Calculated properties

Crystal  Case  Method  Mean separation of the defect's chlorine atom from 2 neighbouring zirconium atoms [angstrom]
monoclinic zirconium dioxide  chlorine on the oxygen site (Cl$_{\mathrm{O}}$), C1-symmetric defect at the 3-fold O site, q = 0  RPBE at r2SCAN's lattice  2.439